First-principles data

[HSE06] Ag₂MgSe₄Si in I4̄, No. 82: theoretical electronic band gap = 2.20 eV
[r2SCAN] Pd₂Zn₅ in Ibam, No. 72: theoretical electronic band gap = 0.00 eV